r2SCAN+rVV10 run on UNbO4(OH)2 [P21/c] finished: heat of formation = -2.52 eV atom⁻¹
r²SCAN run on CoPdGe2 [No. 26] finished: heat of formation = -0.25 eV atom⁻¹
r2SCAN+rVV10 run on Cs2AgCoCl6 [No. 225] finished: heat of formation = -1.50 eV atom⁻¹
GGA-PBE run on potassium bismuthate [No. 148] finished: heat of formation = -1.17 eV atom⁻¹